collision theory for hard spheres 5 Å across run on the gas-phase ligand exchange RuF5 + AlCl3 → RuClF4 + AlCl2F (remark: not checked against measurements; no saddle was found, and the real rate may be far lower; the pair may be trapped as a complex) finished: base-10 logarithm of an upper limit to the limiting high-pressure rate constant k∞ in cm³ molecule⁻¹ s⁻¹ at 100 °C = -9.6, base-10 logarithm of an upper limit to the limiting high-pressure rate constant k∞ in cm³ molecule⁻¹ s⁻¹ at 200 °C = -9.6, base-10 logarithm of an upper limit to the limiting high-pressure rate constant k∞ in cm³ molecule⁻¹ s⁻¹ at 300 °C = -9.5, base-10 logarithm of an upper limit to the limiting high-pressure rate constant k∞ in cm³ molecule⁻¹ s⁻¹ at 400 °C = -9.5
ωB97M-V/SMD//B3LYP-D4 run on aqueous cleavage of the Si-O bond of SiH-O at a corner of the cage Si4O6, whose other corners bear H (a cluster model of hydrogen silsesquioxane) by F⁻, explicit solvation by 3 further H2O, 1 mol dm⁻³ etchant, by an associative mechanism (remark: this method missed its lab check; no saddle was found, so a constrained structure stands in for it; in ωB97M-V/SMD it lies below a neighboring minimum, so is no barrier from that side) finished: Gibbs free energy of the first transition state (Si-F bond formation) relative to the separated reactants at 25 °C = 38.7 kJ/mol
DFT-HSE06 run on baddeleyite-type HfO2, (V_{O} + Sn_{Hf}) complex, charge state -1, total spin 1/2, O site with CN = 3 (avg. O–Hf 2.08 Å), point group ≈ C1 finished: N↑ − N↓ summed over all Hf atoms = 0.28 electrons, N↑ − N↓ summed over all O atoms = 0.34 electrons, N↑ − N↓ summed over all Sn atoms = 0.38 electrons
HSE06 ΔSCF on r²SCAN+rVV10 geometries run on chlorine-passivated Si(111) surface with one Cl per outermost Si atom, C atom (in C2H6In; bonded to 3 H and In; one of 2 alike) of reacted InMe3 (split into C2H6ClIn (with Cl from the slab, with no bond to the surface) and CH3 (on Si)), adsorbed at a surface density of 0.87 × 10¹⁴ per cm² (remark: its lab check passed, but had no case like this; other products may be lower) finished: C 1s BE (vs. E_vac of the adsorbate-free surface, one-point calibration to experiment) = 288.85 eV
DFT-r2SCAN run on hafnium boride (HfB2) [P6/mmm], Cu_{Hf} center (remark: not checked against measurements; may not be converged with the cell's size) finished: defect formation energy of dissolved Cu, chemical potentials fixed by bulk Cu and bulk Hf = 4.82 eV
scalar-relativistic MP2 run on an isolated pair of neutral Br and Tc atoms, lowest electronic state found, head-on collision, by centre-of-mass energy (remark: not checked against measurements) finished: distance of closest approach at 1000 eV = 0.635 angstrom, distance of closest approach at 3000 eV = 0.4585 angstrom
HSE06 (relaxed in HSE06) + transition-state theory with r²SCAN prefactors run on V_O in amorphous In-Ga-O (In:Ga = 1:2 at. ratio), realization no. 3 of the 180-atom cell (remark: a learned potential made the glass; not checked against measurements) finished: log D (base 10, D in cm²/s) for the +2 charge state at 100 °C = -14.7, log D (base 10, D in cm²/s) for the +2 charge state at 200 °C = -11.8, log D (base 10, D in cm²/s) for the +2 charge state at 300 °C = -10.0, log D (base 10, D in cm²/s) for the +2 charge state at 400 °C = -8.8
LAK on r²SCAN geometries run on amorphous indium zinc oxide with an atomic In:Zn ratio of 1:1, O atom (bonded to 2 In and 2 Zn; 2.97 Å from the defect) at an O vacancy holding two H (charge 0; as two H on metals; the missing O was bonded to 3 In and 1 Zn; nearest metals Zn at 1.9 Å, In at 2.1 Å, In at 2.2 Å, In at 2.7 Å and Zn at 3.2 Å) (remark: such values missed their lab check; a learned potential made the glass) finished: ¹⁷O NMR quadrupolar coupling parameter C_Q = -1.53 MHz
B2GP-PLYP-D3(BJ)//ωB97X-D3(BJ) run on electron-induced fragmentation of gas-phase OsH into H⁺, a neutral osmium atom and 2 outgoing electrons (remark: not checked against measurements) finished: thermodynamic threshold energy at 0 K = 16.09 eV
dielectric-dependent range-separated hybrid r²SCAN run on As substituting for In in free-standing monolayer InSe (remark: such values missed their lab check) finished: charge-state transition level (0/−) referenced to the VBM = 2.70 eV, charge-state transition level (0/−) under the CBM = 0.48 eV, (0/-1) transition level referenced to vacuum = -4.25 eV
DFT-r2SCAN run on asymmetric 52.2° grain boundary (3 -4 0)/(2 -11 10) (Σ75) in fcc Ir (remark: not checked against measurements) finished: grain boundary energy (γgb) = 1.83 J/m2
ωB97M-V/SMD//B3LYP-D4 run on cleavage of the In–P bond by HCl in water for the InCl2(H2O)-PH2 cluster model of InP, pathway with the new ligand coordinating to the metal first, 3 additional explicit waters, preformed etchant complex at 1 mol/L (remark: this method missed its lab check; includes the metal's uptake of water; the metal may hold too few waters) finished: ΔE_elec of the product complex vs. separated reactants = -89.0 kJ/mol
RPBE//rev-vdW-DF2 run on H2O* → OH* + H* on Rh(111) precovered with 11.9 O/nm², lateral cell area: 1.01 nm² (remark: not checked against measurements) finished: energy of reaction with all species adsorbed separately = 1.44 eV
HSE06 on r²SCAN+rVV10 geometries run on tetragonal (P42/nmc) HfO2:Mg with Mg at a cation-site fraction of 3.12% and compensating V_O at an O-site fraction of 1.56%, Hf31MgO63 SQS supercell, one configuration, matched to the polar phase's (111) plane at +2% biaxial strain, own lowest-energy orientation (remark: not checked against measurements; the tetragonal cell is distorted, and is tetragonal only on average) finished: ΔE_HOMO relative to the polar Pca2_1 film, aligned at the anions = 0.04 eV, conduction-band-minimum shift from the polar Pca21 film's value, anion-aligned = 0.42 eV
HSE06 on r²SCAN geometries run on amorphous Ga-Zn oxide (Ga:Zn = 1:5), Zn atom (bonded to 3 O; to 4 O without the defect; 1.89 Å from the defect) at an O vacancy (charge +2; the missing O was bonded to 4 Zn; nearest metals Zn at 1.9 Å, Zn at 2.4 Å, Zn at 2.7 Å, Zn at 2.8 Å and Ga at 3.1 Å) (remark: such values missed their lab check; a learned potential made the glass; includes a lasting rearrangement of the glass) finished: nuclear quadrupole coupling constant C_Q of ⁶⁷Zn = 51.2 MHz
harmonic transition-state theory on rev-vdW-DF2 run on the reaction (EtCp)* + O* → cyclo[C(CHCH3)CHCHCHCH]* + OH* on Ru(10-11) (remark: this method missed its lab check on barriers) finished: log10 of the site-normalized forward rate constant in s⁻¹ at unit coverages, 200 °C = 1.4, log10 of the site-normalized forward rate constant in s⁻¹ at unit coverages, 300 °C = 3.5, log10 of the site-normalized forward rate constant in s⁻¹ at unit coverages, 400 °C = 5.0, 300 °C reverse rate constant per site at unit coverages, log10(k/s⁻¹) = 3.0
optB88-vdW//PBE0-D3(BJ) run on gas-phase reaction CH3CH(CH3)NCHCHO → CH3C(CH3)NCHCHO + H (remark: not checked against measurements) finished: ΔH_298K of reaction = 296.4 kJ/mol
ωB97M-V/SMD//B3LYP-D4 run on aqueous cleavage of the Si-O bond of Si(CH2SiH3)(OH)2-OSiH3 (a cluster model of a low-k film or a silane's monolayer) by HF2⁻, explicit solvation by 3 further H2O, 1 mol dm⁻³ etchant, by an associative mechanism (remark: this method missed its lab check) finished: Gibbs free energy change from the separated reactants to the product complex at 25 °C = 13.7 kJ/mol
DFT-r2SCAN run on α-quartz SiO2, (P_{Si} + Ge_{Si}) complex, charge +1, atom: P with 4 O at 1.53 to 1.54 Å, part of the defect finished: ground-state partial charge on phosphorus from Bader analysis = 3.85 e
HSE06 on r²SCAN geometries run on amorphous indium gallium zinc oxide with an atomic ratio of In:Ga:Zn = 2:3:1, O atom (bonded to 1 In and 2 Ga; 2.45 Å from the defect) at an O vacancy holding one H (charge -1; as H on metal; the missing O was bonded to 1 In, 2 Ga and 1 Zn; nearest metals Zn at 1.5 Å, Ga at 1.8 Å, Ga at 2.1 Å, Zn at 2.6 Å and In at 3.6 Å) (remark: such values missed their lab check; a learned potential made the glass; metals trap two of the electrons, and in HSE06 such forms are almost never as stable as charge +1) finished: ¹⁷O NMR quadrupolar coupling parameter C_Q = 6.60 MHz
ωB97M-V//ωB97X-D3(BJ) run on gas-phase dissociative electron attachment e⁻ + IrCp(C2Me2) → IrCp⁻ + MeC≡CMe, C2Me2: 2-butyne (remark: not checked against measurements) finished: thermodynamic threshold energy at 0 K = 3.14 eV
r²SCAN+rVV10 run on hydroxylated monoclinic ZrO2(-111) with 4.5 bridging OH nm⁻², full inhibitor layer of aniline (bound by aniline + OH* → C6H6N* + H2O), 2.3 molecules per nm² in a 1.33 nm² surface cell finished: maximum pinhole diameter after loss of the most weakly bound molecule = 6.3 angstrom, A_vdW/A_surface, with A_vdW the area covered by the molecules' van der Waals spheres = 0.75, diameter of the widest gap between adsorbed molecules = 3.0 angstrom, average height of each molecule's highest atom above the surface = 3.4 angstrom
r²SCAN+rVV10 run on AlHMe2 adsorbed on bare anatase TiO2(101), coverage 0.86 per nm², intact (remark: not checked against measurements; counts from the monomer, though the vapour can be largely dimers) finished: E_slab+ads − E_slab − E_ads,free = -2.00 eV
B2GP-PLYP-D3(BJ)//ωB97X-D3(BJ) run on gaseous Ti(NH2)4, name: tetraamidotitanium (remark: not checked against measurements; spin-contaminated) finished: vertical IE = 8.93 eV